DFT results

r²SCAN+rVV10 run on Cs2Pt3Se4 (Fmmm) finished: magnetic moment = 0.00 μB/atom
r²SCAN run on BiTiSbO6 (P312) finished: magnetic moment = 0.00 μB/atom
rev-vdW-DF2 run on CBrCl3 (R3m) finished: magnetic moment = 0.00 μB/atom
r²SCAN+rVV10 run on BaCaI4 (P2/c) finished: magnetic moment = 0.00 μB/atom